- YSi2VO8 (#119): mBJ orientationally averaged effective hole mass (harmonic average) 3.237 m_0
- ordered W0.25Mo0.75S0.5Se1.5 (#8), -3% equibiaxial strain in (100): r²SCAN+D3(BJ) orientationally averaged effective hole mass (harmonic average) 1.221 m_0, strain energy per atom 29.03 meV/atom, mean in-plane normal stress in the tension-positive convention -8.155 GPa